DFT results

## cubic double perovskite barium yttrium niobate
DFT (r2SCAN) results
static dielectric constant κ: 54.3
lab value: static permittivity 29 (ceramic, 300 K, at 4.9 GHz)